formula & symmetry & case & theory & remark & result \\
\hline
o-hafnium oxide & No. 29 & Y(Hf)–Zr(Hf) complex, charge +1, spin 1, about C1 symmetry, nucleus: Zr with 7 O at 2.03 to 2.26 Å, part of the defect, 4.37 Å from the atom with the most spin & PBEsol on HSE06 geometries & the electron may be partly the host's own; the isotropic part lacks core polarization & b(⁹¹Zr) (axial hf coupling, A∥ = a + 2b) 0.11 MHz \\
a-In–Ga–Zn–O with cation ratio In:Ga:Zn = 1:3:6 & - & O atom (bonded to 1 Ga and 3 Zn at 1.90 to 2.12 Å), undefected host, quenched structure no. 7 & HSE06 on r²SCAN geometries & such values missed their lab check; a learned potential made the glass & ¹⁷O quadrupole coupling C_Q (eQV_zz/h) 1.34 MHz \\
4H-SiC & P63mc & B on C's site next to Ga on Si's site, 4H polytype, charge 0, on the C site with 4 Si at 1.89 Å and the Si site with 4 C at 1.89 to 1.90 Å, atom: Ga with 3 C at 1.96 Å and 1 B at 2.30 Å, part of the defect & PBEsol ΔSCF on r²SCAN geometries & such values missed their lab check, which had only other elements & Ga 2p core-level shift with respect to Ga_Si in the -1 charge state 0.93 eV \\
an SnS-type monolayer of SnSiSeTe (Si and Te above, Sn and Se below) & - & in a form that is relaxed from a start with the two planes slid opposite ways, and the metals close together between the chalcogens, on the polar form's lattice & r²SCAN+rVV10 & not checked against measurements; the gap closes away from the polar form, so it's sensitive to the k-mesh & ΔE vs. the polar structure -225.75 meV per 4-atom cell \\
homogeneous gas reaction VOCl3 + SiCl3 → VOCl2 + SiCl4 (abstraction route) & - & - & ωB97X-D3(BJ) & - & d(V-Cl) for the reacting bond of reactant 1 2.12 Å; first-reactant Mayer bond order for the V–Cl bond that undergoes reaction 1.12; Hirshfeld charge of V in the first reactant 0.45 e \\
uncovered (0001) face of ruthenium & - & band of the scissor of CH2 bonded to N and Ru (mixed with the umbrella of CH3 bonded to N; one mode per cell) at the reacting site after the step NMe2* → MeN=CH2* + H* (earlier: NMe2 is adsorbed alone), cell covering 1.0 square nanometres & rev-vdW-DF2 & not checked against measurements; the product may have lower forms & IR intensity per cell with the field normal to the surface 1.8 km/mol \\
ordered PbZr0.5Ti0.5O3 & No. 160 & Pt(i) & HSE & a lower state may be missing; a further charge may be stable; this method missed its lab check & upper limit of the stable charge-state range 4 e; lowest stable charge state 0.00 e \\
Co2Si & Pnma & randomly placed Si vacancies, 3.1 per 100 lattice sites, or 9% of the Si sites, begun with parallel moments & LDA on PBEsol geometries & any ferromagnetism of this host is weak, and may not be real & average magnitude of the atomic magnetic moments 0.14 Bohr magnetons; largest local magnetic moment magnitude 1.16 Bohr magnetons \\
cyclo[C(CH3)(SiI2)CHCHCHCH]* → cyclo[C(CH3)(SiI)CHCHCHCH]* + I* on the Sc/Si-terminated ScSi(010) surface (axes c < a < b) & - & - & rev-vdW-DF2 & not checked against measurements; a pose with a barely broken bond is lower & energy change of the surface reaction, each species adsorbed on its own -0.67 eV \\
thermal ALD of RuSi on Ru/Si-terminated CsCl-type RuSi(110) from RuCp2, then SiCl4, then H2 & - & doses: 10 Pa for 2 s then 100 Pa for 10 s then 100 Pa for 10 s, with 5 s purges & a mean-field microkinetic model on r²SCAN+rVV10//rev-vdW-DF2 (worse than guessing on published processes) & this model missed its lab check; growth from the precursor alone may be false; the model has no sink for the precursor's carbon, so any that stays limits growth; no growth of RuSi; that may be false, as this functional puts deposition too far uphill & net Ru GPC at 200 °C 0.00 atoms/nm²; net Si GPC at 200 °C 0.00 atoms/nm² \\
Si–N bond cleavage by F⁻ in the silicon nitride cluster model SiF3-NHSiH3 in aqueous solution & - & associative alternative to the lowest reaction path identified, at 1 M etchant with 2 more explicit waters & LC-ωPBE-D3(BJ)/SMD//B3LYP-D4 & this method missed its lab check; ωB97M-V's Si-N barriers are far below those from measured etch rates & largest free energy barrier at 25 °C measured from the reactants or any preceding minimum 33.5 kJ/mol \\
InGaZnO4 in a low-density amorphous state at 4.75 g/cm³ & - & O atom (neighbours Ga at 1.84 Å (which has 4 O), Zn at 1.94 Å (4 O), In at 2.12 Å (5 O)), undefected host, quenched structure no. 8, broadening width 1 eV, energies corrected to reproduce the experimental peak in ZnO & LAK with a full core hole on r²SCAN geometries & not checked against measurements; a learned potential made the glass & O K-edge XAS peak cross-section (1st of 3 peaks) 0.80 Mb; σ_abs at O K-edge peak 2 of 3 0.86 Mb; σ_abs at the 3rd of 3 O K-edge peaks 0.38 Mb \\
amorphous In-Zn oxide (In:Zn = 2:1) & - & O atom (bonded to 1 In and 2 Zn; 3.00 Å from the defect) at interstitial H (charge -1; as H on metal; nearest metals Zn at 1.8 Å, In at 1.9 Å, Zn at 2.3 Å, Zn at 2.9 Å and In at 3.5 Å) & LAK on r²SCAN geometries & such values missed their lab check; a learned potential made the glass; usually not the lowest form at this charge & ¹⁷O quadrupole coupling C_Q (eQV_zz/h) -2.67 MHz \\
SiO2 on biaxially strained Si0.75Ge0.25(001) (in-plane lattice constant of Si) & - & Si dangling bond (backed by two Si and one Ge, a centre of the Pb family) with added S near the interface, Si0.75Ge0.25 side of interface 1, d = 0.9 Å & HSE & one site in one model; the passivant also bonds to other atoms; the defect moves or rebonds away from this site & total spin magnetization in charge state +1 0.00 Bohr magnetons; nearest-neighbour distance of the S atom (S–Si), q = +1 2.082 Å; IAO charge on the sulfur atom (q = +1) -0.31 e \\
zinc oxide & - & Pd(Zn), charge +2, spin 1, about C3v symmetry, nucleus: O with 3 Zn at 2.00 to 2.01 Å and 1 Pd at 2.01 Å, 2.01 Å from the atom with the most spin & PBEsol on HSE06 geometries & - & isotropic hyperfine interaction with the oxygen-17 nucleus -0.27 MHz; anisotropic ¹⁷O hyperfine coupling constant b (A∥ = a + 2b) 0.89 MHz; quadrupolar coupling constant χ of oxygen-17 -4.27 MHz; Voronoi spin population of the atom -0.007 electrons \\
uncovered (111) face of copper & - & adsorbed product of the step InMe3 → InMe2* + Me*, coverage = 1.14/nm2 & r²SCAN on r²SCAN+rVV10 geometries & the product may have lower forms & WF after adsorption 4.38 eV \\